DFT results

| Compound | Space group | Theory | Magnetic moment [μB per atom] |
|---|---|---|---|
| Ba3La2Ce3O12 | P-62m | r2SCAN meta-GGA | 0.00 |
| Cs2AgNbSe4 | Fddd | r2SCAN+rVV10 | 0.00 |
| Sn3BaS4 | R3 | r2SCAN+rVV10 | 0.00 |
| Al3Ga3Zn | R3 | GGA-PBEsol | 0.00 |